orthorhombic Ca6Pt5Au in Immm was studied in DFT (r2SCAN), where its worst-axis resistivity scaling figure of merit ρ_0 × λ equals 28.1 ×10⁻¹⁶ Ω m². Within DFT (r2SCAN), MgTi4Se8 in C2/m is found to have a Ti 3d electron count per atom (filled states) of 2.7, a centroid of the occupied Ti 3d PDOS (E_F = 0) of -2.96 eV, a Se 4p electron count per atom (filled states) of 4.7 and a centroid of the occupied Se 4p PDOS (E_F = 0) of -3.40 eV.